First-principles data

Q: What does r²SCAN give for cubic Pd (palladium) (space group Fm-3m) (sheared along [-1-12] on (111), cell otherwise free to relax) (remark: a lower, probably false magnetic state was set aside; past the first instability in r2SCAN)?
A: The minimum Pd–Pd distance at maximum stress among atoms that are neighbors in the unstrained crystal is 2.62 Å and the max. Pd-Pd interatomic distance at max. stress (zero-strain neighbor list) is 3.09 Å.